Calculated properties

formula	system	functional	remark	result
gas-phase protolysis Al(CH3CH(CH3)O)(CH3)2 + CH3C(O)OH → Al(CH3CH(CH3)O)(CH3C(O)O)(CH3) + CH4	-	ωB97M-V//ωB97X-D3(BJ)	this method missed its lab check on activation energies	activation enthalpy ΔH‡ at 298 K for the singlet pathway from isolated reactants -74.1 kJ/mol
the gas-phase protolysis Ru(acac)3 + HCl → Ru(acac)2Cl + Hacac	Hacac: acetylacetone (enol), acac: acetylacetonate	PW6B95-D3(BJ)//ωB97X-D3(BJ)	the same calculation in ωB97M-V missed its lab check on activation energies	doublet TS enthalpy relative to isolated reactants (T = 298 K) 74.0 kJ/mol
BBr2OCH3 + CH3OH → BBr(OCH3)2 + HBr (gas-phase protonolysis)	-	ωB97M-V//ωB97X-D3(BJ)	this method missed its lab check on activation energies	activation enthalpy ΔH‡ at 298 K for the singlet pathway from isolated reactants 0.2 kJ/mol
Nb(CH3)3Cl2 + HCOOH → Nb(HCOO)(CH3)3Cl + HCl (gas-phase protonolysis)	-	r2SCAN-D4//ωB97X-D3(BJ)	the same calculation in ωB97M-V missed its lab check on activation energies; the saddle lies below the separated products	activation enthalpy ΔH‡ at 298 K for the singlet pathway from isolated reactants -6.1 kJ/mol
In(CH3)2F + HF → In(CH3)F2 + CH4 (gas-phase protonolysis)	-	ωB97M-V//ωB97X-D3(BJ)	this method missed its lab check on activation energies	activation enthalpy ΔH‡ at 298 K for the singlet pathway from isolated reactants 28.1 kJ/mol
gas-phase protolysis NiCp2 + CH3CH2OH → Ni(CH3CH2O)Cp + CpH	-	PW6B95-D3(BJ)//ωB97X-D3(BJ)	the same calculation in ωB97M-V missed its lab check on activation energies	transition-state enthalpy relative to the separated reactants at 298 K for the triplet pathway 98.3 kJ/mol
ligand-exchange pathway from ZrF4 + SiH2I2 to ZrF3I + SiH2FI in the gas phase	-	PW6B95-D3(BJ)//ωB97X-D3(BJ)	not checked against measurements	activation enthalpy ΔH‡ at 298 K for the singlet pathway from isolated reactants 30.6 kJ/mol
homogeneous gas reaction of Ru(CO)3 with N2O yielding RuO(CO)3 and N2 by transfer of an oxygen atom	-	PBE0-D3(BJ)//ωB97X-D3(BJ)	the same calculation in ωB97M-V missed its lab check on activation energies; spin-contaminated; a far lower saddle may exist	activation enthalpy ΔH‡ at 298 K for the singlet pathway from isolated reactants 16.1 kJ/mol
gas-phase ligand exchange MoCp2Cl2 + Si2H6 → MoHCp2Cl + SiH3SiH2Cl	-	ωB97M-V//ωB97X-D3(BJ)	not checked against measurements	activation enthalpy ΔH‡ at 298 K for the singlet pathway from isolated reactants 123.8 kJ/mol
the gas-phase insertion SiH2I2 + SiF2 → SiH2ISiF2I	-	PW6B95-D3(BJ)//ωB97X-D3(BJ)	the same calculation in ωB97M-V missed its lab check on activation energies	activation enthalpy ΔH‡ at 298 K for the singlet pathway from isolated reactants 39.3 kJ/mol
SiH2Cl2 + H2 → SiH3Cl + HCl (gas-phase protonolysis)	-	PBE0-D3(BJ)//ωB97X-D3(BJ)	the same calculation in ωB97M-V missed its lab check on activation energies	activation enthalpy ΔH‡ at 298 K for the singlet pathway from isolated reactants 198.7 kJ/mol
the gas-phase protolysis Al(CH3)2Cl + CH3SH → Al(CH3S)(CH3)Cl + CH4	-	PBE0-D3(BJ)//ωB97X-D3(BJ)	the same calculation in ωB97M-V missed its lab check on activation energies	activation enthalpy ΔH‡ at 298 K for the singlet pathway from isolated reactants -1.2 kJ/mol
the gas-phase protolysis WO2Cl2 + HBr → WO2BrCl + HCl	-	PBE0-D3(BJ)//ωB97X-D3(BJ)	the same calculation in ωB97M-V missed its lab check on activation energies	activation enthalpy ΔH‡ at 298 K for the singlet pathway from isolated reactants 39.5 kJ/mol
gas-phase protolysis Cu(dmap)2 + CH3OH → Cu(CH3O)(dmap) + Hdmap	Hdmap: 1-dimethylamino-2-propanol, dmap: 1-dimethylamino-2-propoxide	r2SCAN-D4//ωB97X-D3(BJ)	the same calculation in ωB97M-V missed its lab check on activation energies; the saddle lies below the separated products	doublet TS enthalpy relative to isolated reactants (T = 298 K) -11.0 kJ/mol
the gas-phase silylation SiF4 + SiH2Cl2 → SiHCl2SiF3 + HF	-	PBE0-D3(BJ)//ωB97X-D3(BJ)	not checked against measurements	activation enthalpy ΔH‡ at 298 K for the singlet pathway from isolated reactants 280.3 kJ/mol
the gas-phase protolysis TaHF4 + H2 → TaH2F3 + HF	-	PW6B95-D3(BJ)//ωB97X-D3(BJ)	the same calculation in ωB97M-V missed its lab check on activation energies; the saddle lies below the separated products	activation enthalpy ΔH‡ at 298 K for the singlet pathway from isolated reactants 159.3 kJ/mol